First-principles data

Y2CoRh2Ge [C2/m] by MS2 (remark: doubtful: it includes the strain energy of another functional's geometry) => energy of mixing from Y2Rh3Ge and Y2Co3Ge in the R-3m structure -1.361 meV/atom